| Compound | Case | Functional | Remark | Result |
|---|---|---|---|---|
| cleavage of the Si–N bond by H3PO4 in water for the Si(CH3)(OH)2-NHSiH3 cluster model of SiCN | 3 further explicit waters, etchant at 1 mol/L, associative path | r²SCAN-D4/SMD//B3LYP-D4 | this method missed its lab check; the change with temperature is unreliable; ωB97M-V's Si-N barriers are far below those from measured etch rates | per-bond log10 TST rate (rate in s⁻¹) for 1 M etchant at T = 80 °C 5.3; per-bond log10 TST rate (rate in s⁻¹) for 1 M etchant at T = 160 °C 4.6 |
| wet-etch step in which aqueous HF2⁻ breaks the In-N bond of the InN cluster model In(OH)2(H2O)-NHIn(OH)2(H2O) | 3 further explicit waters, etchant at 1 mol/L, a path on which the metal first binds the new group | ωB97M-V/C-PCM//B3LYP-D4 | this method missed its lab check; the change with temperature is unreliable; the metal has fewer neighbors than in many solids, so may react far more easily than its film; the metal may hold too few waters; ωB97M-V's barriers on metals are below measured ones; forms with a further bridge, which can be much lower, were left out | per-bond log10 TST rate (rate in s⁻¹) for 1 M etchant at T = 80 °C 1.3 |
| H3PO4-mediated Si–N bond breaking with H3O⁺ participation in the Si(OH)3-N(SiH3)2 cluster model of SiN_x in aqueous media | 3 further explicit waters, etchant at 1 mol/L, its parts already together, associative path | r²SCAN-D4/SMD//B3LYP-D4 | this method missed its lab check; the change with temperature is unreliable; ωB97M-V's Si-N barriers are far below those from measured etch rates | log10 of the Eyring rate constant per bond (s⁻¹) at 80 °C and 1 M preassociated etchant 3.5; log10 of the Eyring rate constant per bond (s⁻¹) at 160 °C and 1 M preassociated etchant 3.3 |
| the aqueous cleavage of the Si-N bond of Si(NH2)2F-NHSiH3 (a cluster model of silicon nitride) by F⁻ | 2 further explicit waters, etchant at 1 mol/L, associative path | r²SCAN-D4/SMD//B3LYP-D4 | this method missed its lab check; the change with temperature is unreliable; ωB97M-V's Si-N barriers are far below those from measured etch rates | per-bond log10 TST rate (rate in s⁻¹) for 1 M etchant at T = 80 °C 1.1 |
| the aqueous cleavage of the Si-N bond of SiF3-NHSiH3 (a cluster model of silicon nitride) by water (helped by H2SO4) | 3 further explicit waters, etchant at 1 mol/L, its parts already together, associative path | ωB97M-V/C-PCM//B3LYP-D4 | this method missed its lab check; the change with temperature is unreliable; rough, as its top isn't a saddle; ωB97M-V's Si-N barriers are far below those from measured etch rates | log10 of the Eyring rate constant per bond (s⁻¹) at 80 °C and 1 M preassociated etchant 4.4; log10 of the Eyring rate constant per bond (s⁻¹) at 160 °C and 1 M preassociated etchant 4.3 |
| Si–Ge bond-breaking reaction of the SiGe model cluster SiH2(GeH3)-GeH3 with HO2⁻ (O–O bond retained) in water | 3 further explicit waters, etchant at 1 mol/L, associative path | LC-ωPBE-D3(BJ)/SMD//B3LYP-D4 | this method missed its lab check; the change with temperature is unreliable; ωB97M-V's barriers for Ge and SiGe are far above those from measured etch rates | per-bond log10 TST rate (rate in s⁻¹) for 1 M etchant at T = 80 °C 2.6 |
| H3PO4-mediated Si–N bond hydrolysis in Si(CH3)3–NHSiH3 (SiCN cluster model) in water | 3 further explicit waters, etchant at 1 mol/L, direct path with no adduct | PBE0-D3(BJ)/SMD//B3LYP-D4 | this method missed its lab check; the change with temperature is unreliable; ωB97M-V's Si-N barriers are far below those from measured etch rates | per-bond log10 TST rate (rate in s⁻¹) for 1 M etchant at T = 80 °C 3.8; per-bond log10 TST rate (rate in s⁻¹) for 1 M etchant at T = 160 °C 3.7 |
| aqueous oxidation of the Si-Si bond of SiH(OH)-Si on an edge of a ten-atom cage cut from silicon and capped with H, as on a (100) face (a cluster model of silicon) by peracetic acid | 3 further explicit waters, etchant at 1 mol/L, multistep oxidation | r²SCAN-D4/SMD//B3LYP-D4 | this method missed its lab check; the change with temperature is unreliable; a lower path may exist | per-bond log10 TST rate (rate in s⁻¹) for 1 M etchant at T = 80 °C 2.3 |